DFT results

crystal & space group & theory & remark & relative total energy (P3221 phase taken as zero) [meV atom⁻¹] \\
\hline
SiO2 & I4_1/amd & PBE+D3(BJ) & doubtful: it includes the strain energy of another functional's geometry & 159.8 \\
fluorite-type GeO2 & - & WC & - & 433.0 \\
Se & C2/m & r2SCAN+rVV10 & - & 187.5 \\